Computed values

crystal & system & functional & remark & log10 of the uptake rate on Ru(0001) over that on HfO2 (150 °C) & log10 of the uptake rate on Ru(0001) over that on HfO2 (250 °C) & log10 of the uptake rate on Ru(0001) over that on HfO2 (350 °C) \\
\hline
bare Ru(0001) versus amorphous HfO2 with 6.7 OH per nm² & initial uptake of tetraisopropoxohafnium with no inhibitor, precursor at 10 Pa & transition-state theory on rev-vdW-DF2//r²SCAN+rVV10 (no better than guessing on published processes) & this method missed its lab check on sticking probabilities; first steps on ideal surfaces, not a film's selectivity; one patch of a glass that a learned potential made; this approach missed its lab check on selectivity; uptake on HfO2 may be too high; uptake on Ru(0001) may be too high & 0.0 & 0.0 & 0.0 \\